Simulation summary

Ga2Te5 in I4/m, temperature: 600, bands: hse06, doping: 19; Boltzmann transport at a constant relaxation time (r²SCAN's bands fitted to HSE06's, with spin-orbit coupling); thermoelectric power from the band structure alone for 10¹⁹ electrons/cm³ at 600 K: -376 uV/K; conductivity mass of electrons (n = 10¹⁹ cm⁻³, T = 600 K): 0.28 m_e; Nv*K* (n-type, 10¹⁹ cm⁻³, 600 K): 6.0; power factor S²σ at optimal electron doping at 600 K for a relaxation time of 10 fs: 49.5 μW/(cm K²); peak thermoelectric power factor (PF) for electrons along the most favorable axis at 600 K with a constant relaxation time of 10 fs: 56.2 μW/(cm K²); ratio of the maximum n-type power factor along the best axis to the worst-axis power factor at the same carrier concentration and 600 K: 1.4
Sr₄PtAs₂ in I-42d, tetragonal, temperature: 600, bands: hse06, doping: 19; Boltzmann transport at a constant relaxation time (r²SCAN's bands fitted to HSE06's, with spin-orbit coupling); thermoelectric power from the band structure alone for 10¹⁹ electrons/cm³ at 600 K: -497 uV/K; conductivity mass of electrons (n = 10¹⁹ cm⁻³, T = 600 K): 0.94 m_e; Nv*K* (n-type, 10¹⁹ cm⁻³, 600 K): 4.1; power factor S²σ at optimal electron doping at 600 K for a relaxation time of 10 fs: 35.7 μW/(cm K²); peak thermoelectric power factor (PF) for electrons along the most favorable axis at 600 K with a constant relaxation time of 10 fs: 81.3 μW/(cm K²); ratio of the maximum n-type power factor along the best axis to the worst-axis power factor at the same carrier concentration and 600 K: 6.3
BaSe₂ in C2/c, monoclinic, temperature: 600, bands: hse06, doping: 19; Boltzmann transport at a constant relaxation time (r²SCAN's bands fitted to HSE06's, with spin-orbit coupling); thermoelectric power from the band structure alone for 10¹⁹ electrons/cm³ at 600 K: -479 uV/K; conductivity mass of electrons (n = 10¹⁹ cm⁻³, T = 600 K): 0.30 m_e; Nv*K* (n-type, 10¹⁹ cm⁻³, 600 K): 18.6; power factor S²σ at optimal electron doping at 600 K for a relaxation time of 10 fs: 99.0 μW/(cm K²); peak thermoelectric power factor (PF) for electrons along the most favorable axis at 600 K with a constant relaxation time of 10 fs: 234.0 μW/(cm K²); ratio of the maximum n-type power factor along the best axis to the worst-axis power factor at the same carrier concentration and 600 K: 293.1
Tl₂In₃Ga₃Te₁₄ in I-4, tetragonal, temperature: 600, bands: hse06, doping: 19; Boltzmann transport at a constant relaxation time (r²SCAN's bands fitted to HSE06's, with spin-orbit coupling); thermoelectric power from the band structure alone for 10¹⁹ electrons/cm³ at 600 K: -303 uV/K; conductivity mass of electrons (n = 10¹⁹ cm⁻³, T = 600 K): 0.38 m_e; Nv*K* (n-type, 10¹⁹ cm⁻³, 600 K): 1.6; power factor S²σ at optimal electron doping at 600 K for a relaxation time of 10 fs: 10.2 μW/(cm K²); peak thermoelectric power factor (PF) for electrons along the most favorable axis at 600 K with a constant relaxation time of 10 fs: 13.7 μW/(cm K²); ratio of the maximum n-type power factor along the best axis to the worst-axis power factor at the same carrier concentration and 600 K: 4.2